formula & space group & system & method & remark & result \\
\hline
Mo2PtW & Amm2 & Ta substitutional on Mo (site 2 of 3), 1 out of 16 & HSE06 & - & density of electronic states g(E) within roughly 0.4 eV on either side of the Fermi level 0.610 states/eV per atom \\
AlCoCu2(010) surface & C2/m & film thickness 4.0 Å & PBEsol+DMFT & - & largest paramagnetic-state d-shell local moment at long times 1.215 μB; largest unscreened (instantaneous) d-shell local moment 1.661 μB; QP mass enhancement 3.132 \\
CuNiS3Sb & P2_12_12_1 & - & r2SCAN+rVV10 & - & volume per atom 18.3 A^3/atom \\
BaCoSi2 & Pmmn & - & PBEsol & - & formation enthalpy -0.58 eV atom⁻¹ \\
CdS3Se3Zn5 & Cm & B substitutional on Zn (site 3 of 5), 1 out of 15 & r²SCAN & doubtful & substitutional energy 3.73 eV \\
K2MgSnTe4(100) surface & I-42m & film thickness 8.6 Å & SOGGA & - & theoretical band gap 1.49 eV \\
RhMn3Te8 & R-3m & sheet, 2 layers & r2SCAN+rVV10 & - & net magnetic moment μ 0.72 μB per atom \\
NiPd2Sc4Zn & R-3m & neutral Sc-on-Zn antisite defect, periodic cell with 32 atoms & r2SCAN+rVV10 & - & density of electronic states g(E) within roughly 0.4 eV on either side of the Fermi level 0.758 states/eV per atom \\